DFT results

r²SCAN+rVV10 predicts that a surface N atom (bonded to 3 Al, and to Al of the adsorbate; 1.7 Å below the adsorbate-free surface's top heavy atom) beside the adsorbed product of the step N-H* + AlCl3 → N-AlCl2* + HCl on AlN(10$\bar{1}$0) with one NH$_{2}$ adsorbed at each top-layer Al site and one H at each top-layer N site (coverage 1.08 per nm²) (remark: the product may have lower forms) has a shortest bond length N-Al of 1.90 Å, a longest bond length N-Al of 1.91 Å and a bond length N-Al (to the adsorbate) of 1.88 Å.